Ni2PdF8 (space group C2/m) | r2SCAN+U | atomic volume 11.6 Å3/atom
Y8C3O2 (space group C2/m) | r2SCAN | atomic volume 19.8 Å3/atom
AgVO(AsO4) (space group C2/c) | r2SCAN+U | atomic volume 11.9 Å3/atom
Cs3TlTh2Te6 (space group C2/m) | r2SCAN+rVV10 | atomic volume 42.9 Å3/atom